Simulation summary

When the protonolysis reaction Hf(OH)3Cl(g) + H2O(g) → Hf(OH)4(g) + HCl(g) is calculated with transition-state theory with Eckart tunneling on PBE0-D3(BJ)//ωB97X-D3(BJ) (remark: the same calculation in ωB97M-V missed its lab check on rates), the log10 of the bimolecular rate constant in cm³/(molecule·s) at 100 °C (high-pressure limit) is -16.3, the log10 of the bimolecular rate constant in cm³/(molecule·s) at 200 °C (high-pressure limit) is -15.6, the log10 of the bimolecular rate constant in cm³/(molecule·s) at 300 °C (high-pressure limit) is -15.2 and the log10 of the bimolecular rate constant in cm³/(molecule·s) at 400 °C (high-pressure limit) is -14.8.

We ran DFT-r2SCAN on B diffusion along the Σ7 (321)[-111] symmetric tilt grain boundary in bcc Mo (remark: this method missed its lab check) and found that its interstitial B migration energy along [-111] is 0.78 eV and its interstitial B migration energy along [1-45] is 3.50 eV.